First-principles data

- short-circuited W(110)/Hf₀.₅Zr₀.₅O₂(001)/W(110) capacitor with a polar Pca2_1 film, 8 cation planes thick, ordered alloy, bcc W strained to fit the film, abrupt single-domain model, polarization counted from cubic fluorite, with Ti in place of all the outermost cations at its top interface, polarized toward the top interface, at the interface that the polarization points toward: r2SCAN+rVV10 (remark: not checked against measurements; the film reconstructed here) number of contacts from film O to electrode W, normalized by interface area 12.6 per nm², shortest O(film)–W(electrode) distance 2.03 Å, average O(film)–W(electrode) contact distance 2.13 Å, number of contacts from film Ti to electrode W, normalized by interface area 29.0 per nm², shortest Ti(film)–W(electrode) distance 2.63 Å, average Ti(film)–W(electrode) contact distance 3.14 Å